Computed values

the Ni2SnTe2 (0001) surface (space group P6_3/mmc, No. 194) was studied in the study of adsorption in HSE06+D4 (starting from r2SCAN's structures), where its adsorption energy of COOH by HSE06+D4 equals -0.13 eV, its adsorption energy of HCOO by HSE06+D4 equals -0.06 eV and its adsorption energy of COOH less that of HCOO by HSE06+D4 equals -0.07 eV. the Co2BeAl (110) surface (space group Fm-3m, No. 225) was studied in the study of adsorption in HSE06+D4 (starting from r2SCAN's structures), where its adsorption energy of COOH by HSE06+D4 equals -2.39 eV, its adsorption energy of HCOO by HSE06+D4 equals -2.59 eV and its adsorption energy of COOH less that of HCOO by HSE06+D4 equals 0.20 eV.